We ran HSE06 hybrid DFT on Ag16ScAl7B8O32 (space group I-4) and found that its E_form is -1.8 eV atom⁻¹.
When Ti47WIn16 (space group Cm) is calculated with r2SCAN meta-GGA, the E_form is -0.2 eV atom⁻¹.